Relaxed structures from a DFT study of a Si dangling bond (backed by three Si) near the interface of Al2O3 on Si(001)

They can include metastable forms and reference structures, such as a clean host or a free molecule. Learned potentials proposed many of the starting structures, and made any amorphous part.

A reaction's end (Al54H6O93Si104), relaxed in r2SCAN:
257
Lattice="10.8885 0 0 0 10.8885 0 0.0498 0.3116 31.9149" pbc="T T T"
O 1.456 4.255 0.037
O 4.013 7.072 0.116
Si 0.236 5.3 0.524
Si 5.102 5.911 0.528
Si 6.023 10.439 0.484
Si 8.371 2.585 0.55
Si 10.703 0.448 0.69
Si 2.569 3.2 0.693
Si 3.04 8.253 0.714
Si 7.783 8.791 0.669
Si 6.872 1.344 1.846
Si 1.377 6.97 1.81
Si 6.816 6.98 1.82
Si 9.568 4.17 1.875
Si 9.512 9.725 1.928
Si 1.441 1.56 1.956
Si 4.109 4.344 1.991
Si 4.323 9.682 1.985
Si 2.854 0.16 3.226
Si 5.52 2.845 3.157
Si 8.209 5.599 3.158
Si 0.045 8.322 3.192
Si 0.014 2.863 3.322
Si 2.709 5.669 3.312
Si 8.209 0.16 3.369
Si 5.553 8.274 3.361
Si 6.863 4.226 4.545
Si 4.16 1.542 4.6
Si 1.387 4.256 4.645
Si 9.56 6.963 4.566
Si 1.432 9.684 4.556
Si 9.574 1.519 4.695
Si 4.114 6.969 4.669
Si 6.883 9.648 4.708
Si 5.496 5.569 5.948
Si 0.08 0.134 5.967
Si 5.493 0.163 5.992
Si 2.775 2.881 5.967
Si 8.199 2.905 5.987
Si 0.024 5.62 5.976
Si 2.76 8.345 5.984
Si 8.249 8.29 6.017
Si 1.419 1.507 7.336
Si 4.138 4.233 7.324
Si 9.564 4.256 7.348
Si 6.85 6.928 7.339
Si 1.405 6.973 7.34
Si 9.614 9.674 7.342
Si 6.855 1.527 7.354
Si 4.119 9.691 7.35
Si 2.76 0.148 8.714
Si 8.241 0.151 8.69
Si 0.038 2.868 8.69
Si 5.482 2.889 8.699
Si 2.782 5.597 8.681
Si 8.211 5.597 8.72
Si 0.062 8.331 8.713
Si 5.489 8.311 8.69
Si 4.126 1.517 10.04
Si 1.408 4.237 10.032
Si 6.873 9.672 10.04
Si 9.576 1.51 10.089
Si 6.852 4.232 10.071
Si 4.139 6.944 10.069
Si 9.572 6.988 10.055
Si 1.4 9.68 10.097
Si 5.526 0.18 11.367
Si 2.748 2.853 11.388
Si 8.18 2.858 11.444
Si 0.047 5.617 11.373
Si 5.538 5.613 11.444
Si 2.765 8.295 11.424
Si 8.215 8.325 11.442
Si 0.032 0.142 11.478
Si 4.164 4.179 12.698
Si 9.543 4.293 12.712
Si 4.186 9.689 12.676
Si 1.406 1.522 12.811
Si 6.833 1.483 12.842
Si 1.383 6.935 12.787
Si 6.906 6.967 12.857
Si 9.523 9.684 12.857
Si 2.823 5.519 14.013
Si 10.844 2.942 14.062
Si 5.529 8.422 14.106
Si 2.855 10.991 14.063
Si 5.449 2.861 14.171
Si 8.273 5.571 14.233
Si 10.877 8.275 14.172
Si 8.151 0.146 14.284
Si 4.148 6.974 15.264
Si 1.443 4.191 15.369
Si 1.435 9.675 15.373
Si 9.497 1.659 15.528
Si 6.825 4.194 15.542
Si 4.098 1.471 15.563
Si 9.595 6.941 15.691
Si 6.764 9.68 15.724
Si 0.458 0.605 16.42
Si 2.158 2.283 16.576
Si 5.682 5.902 16.65
Si 2.67 8.139 16.621
Si 0.517 5.804 16.762
Si 7.95 2.726 17.049
Si 7.968 8.095 17.035
Si 5.586 0.428 17.1
O 1.571 7.017 17.168
O 6.847 6.899 17.299
O 6.959 1.381 17.515
H 0.145 0.316 17.848
H 4.883 5.359 17.766
O 3.596 8.722 17.797
O 2.197 2.353 18.24
O 0.428 5.035 18.206
O 8.514 8.748 18.403
O 8.283 3.347 18.479
O 5.185 0.372 18.737
Al 1.064 3.625 19.248
Al 1.61 0.849 19.285
O 1.502 10.024 19.277
Al 7.019 0.884 19.412
Al 3.737 8.266 19.455
O 8.78 0.609 19.603
O 2.507 4.67 19.586
O 5.439 7.619 19.592
O 0.341 2.05 19.68
Al 1.167 6.047 19.749
O 5.429 4.694 19.823
O 7.926 5.616 19.859
Al 8.646 9.635 19.937
Al 6.263 6.158 20.025
O 2.254 7.472 20.002
Al 7.626 3.779 20.148
O 10.696 7.206 20.092
O 6.58 2.292 20.319
O 6.906 10.163 20.321
Al 4.433 0.201 20.424
Al 0.862 8.779 20.354
O 2.888 1.044 20.512
Al 9.83 1.601 20.628
Al 3.911 4.424 20.568
O 0.285 4.678 20.576
Al 9.127 6.632 20.703
O 4.285 9.393 20.708
O 10.175 9.628 20.804
Al 6.029 8.704 20.976
O 8.084 8.108 21.089
O 9.071 3.134 21.163
O 4.136 3.032 21.625
O 6.109 6.621 21.779
O 5.227 0.727 21.929
O 10.615 0.93 22.044
O 3.413 5.494 21.995
Al 2.813 1.907 22.059
Al 5.851 2.496 22.067
O 6.93 4.056 22.053
Al 10.441 4.433 22.144
O 1.383 9.21 22.11
O 9.089 5.69 22.233
O 1.524 3.115 22.371
Al 10.646 10.033 22.516
Al 4.656 6.464 22.748
O 6.222 9.134 22.742
O 7.37 1.666 22.907
Al 8.211 8.442 22.892
Al 6.673 10.927 22.911
Al 8.329 3.115 22.971
Al 2.178 4.643 22.969
O 0.725 5.604 23.053
Al 7.226 5.573 23.097
O 10 8.3 23.178
O 2.18 0.895 23.336
O 3.984 7.96 23.26
O 8.359 10.216 23.251
O 10.073 3.169 23.448
Al 2.43 8.767 23.41
Al 0.43 1.807 23.511
Al 10.906 6.987 23.946
O 5.295 2.725 23.965
O 5.489 5.566 23.982
O 7.658 7.144 23.958
O 10.758 10.815 24.245
O 7.952 4.343 24.307
Al 4.984 9.176 24.273
O 2.995 4.123 24.419
O 5.742 10.823 24.504
O 1.466 7.839 24.575
Al 4.754 4.2 24.704
O 3.207 9.76 24.719
Al 9.142 10.482 24.838
Al 2.151 0.443 25.09
Al 5.08 1.418 25.09
O 1.044 2.056 25.297
O 10.255 6.151 25.355
Al 8.874 5.053 25.59
Al 7.399 7.673 25.647
O 5.708 8.281 25.639
O 3.453 1.574 25.706
O 8.555 9.043 25.698
Al 2.318 3.163 25.852
O 8.568 0.609 26.185
Al 1.996 8.435 26.199
O 7.722 6.087 26.441
O 1.438 10.218 26.437
O 4.488 4.331 26.482
O 1.853 4.915 26.541
O 5.883 2.012 26.562
O 9.874 4.216 26.81
O 3.466 7.435 26.756
Al 0.286 5.739 26.909
Al 3.396 5.699 27.063
Al 7.362 1.367 27.175
O 0.795 7.517 27.183
Al 5.179 8.102 27.405
Al 8.227 9.742 27.361
O 2.724 2.89 27.736
Al 4.723 2.853 27.671
O 7.244 8.275 27.664
Al 0.407 10.855 27.744
Al 9.676 2.973 27.996
O 9.935 9.716 27.96
O 7.965 2.641 28.181
O 5.638 6.519 28.236
Al 7.608 6.578 28.165
O 7.052 10.879 28.208
O 10.616 1.513 28.34
O 4.686 9.415 28.382
O 9.428 6.885 28.536
Al 10.639 8.125 28.487
O 0.513 5.223 28.678
O 4.424 1.343 28.765
O 3.312 5.272 28.845
Al 2.696 1.537 28.948
Al 1.903 4.189 28.879
O 1.794 10.933 28.935
O 5.599 3.762 28.951
Al 5.455 10.753 29.115
O 7.951 5.219 29.295
Al 4.998 5.384 29.41
Al 7.28 3.627 29.532
Al 9.809 5.406 29.618
O 9.906 3.512 29.684
O 1.644 2.687 29.901
O 0.564 8.574 29.89
Al 10.848 2.07 30.185
H 5.836 8.243 30.229
Al 1.401 9.935 30.379
H 6.511 8.087 30.496
O 5.719 10.944 30.833
O 0.393 0.422 31.039
O 5.498 5.521 31.036
O 7.539 3.159 31.156
O 10.292 6.013 31.166
H 8.364 8.749 31.235
H 3.435 2.891 31.528
O 2.635 9.61 31.49
O 9.791 1.989 31.887

A reaction's end (Al54H6O93Si104), relaxed in r2SCAN:
257
Lattice="10.8885 0 0 0 10.8885 0 0.0498 0.3116 31.9149" pbc="T T T"
O 1.455 4.254 0.038
O 4.012 7.071 0.116
Si 0.236 5.3 0.524
Si 5.102 5.911 0.528
Si 6.023 10.438 0.484
Si 8.371 2.584 0.55
Si 10.703 0.448 0.689
Si 2.569 3.2 0.694
Si 3.039 8.252 0.715
Si 7.783 8.79 0.669
Si 6.872 1.344 1.845
Si 1.377 6.97 1.81
Si 6.816 6.98 1.82
Si 9.568 4.17 1.875
Si 9.512 9.725 1.927
Si 1.441 1.559 1.956
Si 4.108 4.344 1.991
Si 4.323 9.682 1.985
Si 2.853 0.159 3.226
Si 5.52 2.844 3.157
Si 8.208 5.599 3.158
Si 0.044 8.322 3.191
Si 0.013 2.863 3.322
Si 2.709 5.669 3.312
Si 8.209 0.159 3.369
Si 5.553 8.273 3.361
Si 6.862 4.226 4.545
Si 4.16 1.541 4.6
Si 1.386 4.255 4.645
Si 9.559 6.963 4.566
Si 1.432 9.683 4.556
Si 9.573 1.518 4.695
Si 4.114 6.968 4.669
Si 6.883 9.648 4.708
Si 5.496 5.569 5.948
Si 0.079 0.134 5.967
Si 5.493 0.163 5.992
Si 2.774 2.881 5.966
Si 8.198 2.905 5.987
Si 0.024 5.619 5.976
Si 2.76 8.345 5.984
Si 8.248 8.29 6.016
Si 1.418 1.507 7.336
Si 4.138 4.233 7.324
Si 9.564 4.255 7.348
Si 6.85 6.928 7.339
Si 1.404 6.973 7.34
Si 9.614 9.674 7.342
Si 6.855 1.526 7.354
Si 4.119 9.691 7.35
Si 2.759 0.147 8.714
Si 8.241 0.151 8.69
Si 0.038 2.868 8.689
Si 5.482 2.889 8.698
Si 2.782 5.597 8.681
Si 8.211 5.597 8.719
Si 0.061 8.33 8.713
Si 5.488 8.31 8.69
Si 4.126 1.517 10.04
Si 1.408 4.236 10.032
Si 6.872 9.672 10.04
Si 9.576 1.51 10.089
Si 6.852 4.231 10.071
Si 4.139 6.944 10.069
Si 9.572 6.988 10.055
Si 1.4 9.68 10.097
Si 5.526 0.18 11.367
Si 2.748 2.853 11.388
Si 8.18 2.858 11.443
Si 0.047 5.617 11.373
Si 5.538 5.613 11.444
Si 2.764 8.295 11.424
Si 8.215 8.325 11.441
Si 0.032 0.142 11.478
Si 4.164 4.179 12.697
Si 9.543 4.293 12.712
Si 4.186 9.689 12.676
Si 1.406 1.522 12.811
Si 6.833 1.483 12.842
Si 1.383 6.935 12.787
Si 6.906 6.967 12.857
Si 9.523 9.683 12.857
Si 2.822 5.519 14.012
Si 10.844 2.942 14.062
Si 5.529 8.422 14.106
Si 2.855 10.991 14.063
Si 5.449 2.861 14.171
Si 8.273 5.571 14.233
Si 10.877 8.275 14.172
Si 8.151 0.146 14.284
Si 4.148 6.974 15.264
Si 1.443 4.191 15.369
Si 1.435 9.675 15.373
Si 9.497 1.659 15.528
Si 6.825 4.194 15.542
Si 4.098 1.471 15.563
Si 9.595 6.941 15.691
Si 6.764 9.68 15.724
Si 0.458 0.606 16.42
Si 2.158 2.284 16.576
Si 5.682 5.902 16.65
Si 2.67 8.139 16.621
Si 0.517 5.805 16.762
Si 7.95 2.727 17.049
Si 7.968 8.095 17.034
Si 5.586 0.428 17.099
O 1.571 7.017 17.168
O 6.847 6.899 17.299
O 6.96 1.381 17.515
H 0.145 0.316 17.848
H 4.883 5.359 17.766
O 3.596 8.722 17.797
O 2.197 2.354 18.24
O 0.428 5.035 18.206
O 8.515 8.749 18.402
O 8.284 3.347 18.479
O 5.185 0.372 18.737
Al 1.064 3.625 19.248
Al 1.611 0.85 19.285
O 1.503 10.025 19.277
Al 7.019 0.884 19.412
Al 3.737 8.266 19.454
O 8.781 0.609 19.603
O 2.507 4.67 19.586
O 5.439 7.619 19.592
O 0.341 2.051 19.68
Al 1.167 6.048 19.749
O 5.429 4.695 19.823
O 7.927 5.616 19.859
Al 8.647 9.635 19.936
Al 6.264 6.158 20.026
O 2.255 7.472 20.002
Al 7.627 3.779 20.148
O 10.696 7.206 20.091
O 6.58 2.293 20.319
O 6.906 10.163 20.32
Al 4.433 0.201 20.424
Al 0.862 8.78 20.354
O 2.889 1.045 20.512
Al 9.83 1.601 20.628
Al 3.912 4.424 20.568
O 0.285 4.678 20.575
Al 9.127 6.632 20.703
O 4.285 9.393 20.708
O 10.175 9.628 20.803
Al 6.029 8.705 20.975
O 8.084 8.108 21.088
O 9.072 3.134 21.163
O 4.137 3.032 21.624
O 6.109 6.621 21.779
O 5.228 0.727 21.928
O 10.615 0.93 22.044
O 3.413 5.495 21.995
Al 2.813 1.907 22.059
Al 5.852 2.496 22.066
O 6.931 4.056 22.052
Al 10.442 4.433 22.143
O 1.383 9.21 22.11
O 9.089 5.69 22.233
O 1.525 3.116 22.371
Al 10.647 10.033 22.515
Al 4.656 6.465 22.748
O 6.223 9.134 22.742
O 7.371 1.666 22.907
Al 8.211 8.442 22.892
Al 6.674 10.928 22.91
Al 8.33 3.116 22.971
Al 2.179 4.644 22.969
O 0.726 5.604 23.053
Al 7.226 5.573 23.097
O 10.001 8.3 23.177
O 2.18 0.895 23.335
O 3.984 7.96 23.26
O 8.359 10.216 23.251
O 10.074 3.169 23.447
Al 2.43 8.767 23.409
Al 0.43 1.807 23.511
Al 10.907 6.987 23.945
O 5.295 2.726 23.965
O 5.49 5.566 23.982
O 7.659 7.144 23.958
O 10.759 10.815 24.244
O 7.953 4.343 24.306
Al 4.984 9.176 24.272
O 2.995 4.123 24.419
O 5.742 10.823 24.503
O 1.466 7.839 24.575
Al 4.755 4.2 24.703
O 3.208 9.761 24.718
Al 9.143 10.482 24.838
Al 2.151 0.443 25.089
Al 5.081 1.419 25.089
O 1.044 2.057 25.297
O 10.255 6.151 25.354
Al 8.874 5.054 25.589
Al 7.4 7.673 25.647
O 5.708 8.281 25.638
O 3.453 1.574 25.705
O 8.555 9.043 25.697
Al 2.319 3.163 25.852
O 8.568 0.609 26.185
Al 1.996 8.435 26.199
O 7.723 6.087 26.44
O 1.438 10.218 26.437
O 4.489 4.331 26.481
O 1.854 4.914 26.542
O 5.883 2.012 26.562
O 9.874 4.216 26.81
O 3.466 7.436 26.756
Al 0.286 5.739 26.908
Al 3.397 5.7 27.063
Al 7.362 1.367 27.175
O 0.795 7.517 27.183
Al 5.18 8.103 27.404
Al 8.227 9.743 27.361
O 2.725 2.89 27.736
Al 4.723 2.853 27.671
O 7.244 8.276 27.663
Al 0.407 10.855 27.743
Al 9.676 2.973 27.995
O 9.935 9.716 27.96
O 7.965 2.641 28.18
O 5.638 6.519 28.235
Al 7.608 6.578 28.165
O 7.052 10.879 28.208
O 10.616 1.514 28.339
O 4.686 9.416 28.381
O 9.427 6.886 28.537
Al 10.64 8.125 28.487
O 0.513 5.224 28.677
O 4.424 1.344 28.765
O 3.313 5.272 28.844
Al 2.696 1.537 28.948
Al 1.903 4.189 28.877
O 1.795 10.934 28.935
O 5.6 3.762 28.951
Al 5.456 10.753 29.115
O 7.951 5.219 29.295
Al 4.998 5.384 29.409
Al 7.281 3.628 29.531
Al 9.809 5.406 29.618
O 9.906 3.512 29.684
O 1.644 2.688 29.9
O 0.564 8.575 29.889
Al 10.848 2.07 30.185
H 5.834 8.241 30.23
Al 1.401 9.936 30.378
H 6.511 8.09 30.496
O 5.719 10.944 30.833
O 0.394 0.423 31.039
O 5.498 5.522 31.036
O 7.539 3.159 31.156
O 10.292 6.013 31.166
H 8.363 8.748 31.234
H 3.434 2.891 31.527
O 2.634 9.61 31.49
O 9.791 1.989 31.887

A reaction's end (Al54H6O93Si104), relaxed in r2SCAN:
257
Lattice="10.8885 0 0 0 10.8885 0 0.0498 0.3116 31.9149" pbc="T T T"
O 1.453 4.226 0.056
O 4.018 7.094 0.122
H 10.595 8.356 0.292
Si 8.364 2.576 0.544
Si 0.244 5.28 0.539
Si 5.094 5.923 0.54
Si 5.974 10.438 0.507
Si 10.686 0.431 0.671
Si 2.565 3.172 0.712
Si 3.024 8.246 0.745
Si 7.705 8.786 0.67
Si 6.852 1.345 1.845
Si 1.375 6.945 1.84
Si 9.552 4.163 1.874
Si 6.789 6.977 1.851
Si 9.461 9.724 1.916
Si 1.418 1.537 1.961
Si 4.098 4.341 1.993
Si 4.294 9.68 2.018
Si 2.825 0.153 3.249
Si 5.507 2.844 3.161
Si 8.195 5.592 3.167
Si 0.015 8.319 3.188
Si 10.884 2.853 3.322
Si 2.704 5.652 3.334
Si 8.18 0.157 3.374
Si 5.53 8.271 3.387
Si 4.144 1.54 4.606
Si 6.848 4.221 4.554
Si 9.544 6.958 4.574
Si 1.402 9.673 4.566
Si 9.554 1.512 4.697
Si 1.371 4.24 4.653
Si 4.098 6.96 4.69
Si 6.864 9.646 4.723
Si 0.058 0.129 5.975
Si 5.473 0.161 6.002
Si 2.76 2.873 5.978
Si 8.183 2.899 5.994
Si 0.01 5.612 5.98
Si 5.486 5.563 5.962
Si 2.736 8.338 5.994
Si 8.233 8.285 6.024
Si 1.402 1.499 7.343
Si 4.123 4.227 7.333
Si 6.838 6.923 7.349
Si 1.387 6.965 7.349
Si 6.839 1.522 7.362
Si 9.549 4.25 7.354
Si 4.099 9.685 7.356
Si 9.597 9.669 7.351
Si 2.743 0.141 8.722
Si 8.225 0.146 8.697
Si 0.024 2.863 8.695
Si 5.468 2.884 8.707
Si 2.768 5.591 8.688
Si 8.199 5.592 8.727
Si 0.046 8.325 8.72
Si 5.473 8.306 8.695
Si 4.112 1.511 10.045
Si 1.394 4.231 10.038
Si 6.857 9.667 10.046
Si 9.562 1.504 10.094
Si 6.84 4.226 10.077
Si 4.126 6.938 10.075
Si 9.558 6.982 10.062
Si 1.385 9.673 10.104
Si 5.513 0.176 11.373
Si 2.735 2.847 11.393
Si 8.168 2.853 11.449
Si 0.035 5.612 11.379
Si 5.526 5.609 11.449
Si 2.752 8.29 11.43
Si 8.201 8.32 11.447
Si 0.019 0.137 11.483
Si 4.152 4.174 12.7
Si 9.531 4.288 12.717
Si 4.174 9.683 12.68
Si 1.395 1.517 12.815
Si 6.822 1.478 12.846
Si 1.371 6.929 12.792
Si 6.894 6.963 12.861
Si 9.511 9.678 12.861
Si 2.813 5.514 14.015
Si 10.834 2.938 14.065
Si 5.519 8.418 14.109
Si 2.844 10.986 14.067
Si 5.439 2.856 14.173
Si 8.262 5.567 14.236
Si 10.866 8.271 14.177
Si 8.141 0.142 14.287
Si 4.138 6.97 15.265
Si 1.434 4.186 15.372
Si 1.424 9.672 15.377
Si 9.489 1.655 15.53
Si 6.814 4.19 15.543
Si 4.091 1.465 15.564
Si 9.587 6.935 15.695
Si 6.755 9.674 15.727
Si 0.449 0.602 16.425
Si 2.152 2.278 16.576
Si 2.662 8.136 16.622
Si 5.672 5.898 16.651
Si 0.511 5.801 16.765
Si 7.943 2.725 17.048
Si 7.96 8.089 17.037
Si 5.581 0.423 17.1
O 1.564 7.014 17.172
O 6.839 6.891 17.303
O 6.954 1.378 17.515
H 4.87 5.357 17.766
O 3.595 8.719 17.793
H 0.135 0.314 17.853
O 2.201 2.349 18.24
O 0.428 5.029 18.208
O 8.509 8.745 18.403
O 8.276 3.348 18.477
O 5.183 0.368 18.738
Al 1.072 3.621 19.247
Al 1.615 0.847 19.285
O 1.509 10.022 19.269
Al 7.018 0.884 19.411
Al 3.74 8.267 19.452
O 8.78 0.61 19.6
O 2.516 4.669 19.579
O 5.442 7.622 19.585
O 0.344 2.048 19.679
Al 1.173 6.044 19.747
O 5.442 4.693 19.82
O 7.933 5.619 19.856
Al 8.647 9.637 19.934
Al 6.27 6.163 20.014
O 2.259 7.47 19.999
Al 7.622 3.781 20.145
O 10.701 7.203 20.089
O 6.58 2.291 20.319
Al 0.865 8.779 20.346
O 6.906 10.164 20.322
Al 4.437 11.085 20.425
O 2.893 1.04 20.513
Al 9.831 1.603 20.625
Al 3.921 4.423 20.561
O 0.299 4.671 20.577
Al 9.13 6.637 20.701
O 4.288 9.389 20.711
O 10.179 9.63 20.795
Al 6.034 8.701 20.977
O 8.089 8.112 21.087
O 9.072 3.136 21.158
O 4.142 3.032 21.621
O 6.114 6.629 21.769
O 5.227 0.727 21.931
O 10.617 0.931 22.04
O 6.934 4.059 22.049
O 3.42 5.494 21.988
Al 2.827 1.898 22.062
Al 5.855 2.497 22.066
Al 10.444 4.435 22.14
O 1.389 9.217 22.097
O 9.094 5.693 22.23
O 1.536 3.103 22.378
Al 10.652 10.035 22.509
Al 4.661 6.468 22.738
O 6.233 9.135 22.744
O 7.374 1.667 22.904
Al 8.216 8.447 22.891
Al 6.677 10.929 22.912
Al 8.332 3.117 22.968
Al 2.189 4.638 22.962
O 0.735 5.599 23.04
Al 7.232 5.577 23.092
O 10.007 8.303 23.166
O 2.191 0.881 23.334
O 3.996 7.967 23.251
O 8.365 10.22 23.252
O 10.077 3.17 23.442
Al 2.44 8.771 23.391
Al 0.439 1.81 23.504
Al 10.915 6.985 23.926
O 5.302 2.728 23.964
O 5.497 5.574 23.972
O 7.666 7.147 23.958
O 10.769 10.815 24.242
O 7.949 4.344 24.305
Al 4.992 9.173 24.277
O 3.011 4.123 24.414
O 1.48 7.833 24.544
O 5.74 10.825 24.503
Al 4.77 4.208 24.699
O 3.206 9.743 24.731
Al 9.152 10.485 24.837
Al 2.152 0.439 25.089
Al 5.086 1.423 25.091
O 1.051 2.058 25.29
O 10.256 6.136 25.322
Al 8.871 5.057 25.585
Al 7.413 7.681 25.648
O 5.722 8.286 25.644
O 3.456 1.571 25.699
O 8.572 9.046 25.696
Al 2.333 3.156 25.841
O 8.558 0.609 26.181
Al 2.021 8.442 26.165
O 1.448 10.219 26.442
O 4.518 4.358 26.477
O 1.871 4.907 26.528
O 7.74 6.103 26.452
O 5.89 2.028 26.56
O 9.885 4.218 26.796
O 3.483 7.444 26.752
Al 0.3 5.724 26.866
Al 3.405 5.71 27.049
O 0.794 7.499 27.099
Al 7.368 1.383 27.179
Al 5.198 8.123 27.417
Al 8.237 9.769 27.356
O 2.758 2.911 27.729
Al 4.75 2.886 27.675
O 7.26 8.303 27.671
Al 0.436 10.863 27.757
O 9.946 9.737 27.945
Al 9.69 2.986 27.993
O 7.976 2.664 28.172
Al 7.629 6.607 28.178
O 7.067 10.903 28.224
O 10.628 1.524 28.337
O 5.672 6.562 28.273
Al 10.667 8.135 28.397
O 4.695 9.445 28.373
O 0.522 5.239 28.649
O 9.442 6.922 28.555
O 4.46 1.38 28.779
O 3.327 5.294 28.834
Al 1.916 4.212 28.859
O 1.834 10.985 28.934
Al 2.733 1.578 28.954
O 5.619 3.8 28.952
Al 5.466 10.768 29.123
O 7.981 5.238 29.297
Al 5.009 5.418 29.418
Al 7.3 3.652 29.527
Al 9.834 5.427 29.611
O 9.923 3.527 29.68
O 0.734 8.592 29.7
O 1.657 2.717 29.89
Al 10.864 2.081 30.176
Al 1.447 9.957 30.352
O 5.686 10.919 30.849
O 0.387 0.414 31.018
O 5.52 5.564 31.041
O 7.539 3.16 31.148
O 10.339 6.02 31.159
H 8.178 8.734 31.197
H 3.43 2.855 31.549
H 10.739 8.376 31.522
O 2.594 9.615 31.543
O 9.789 1.988 31.876
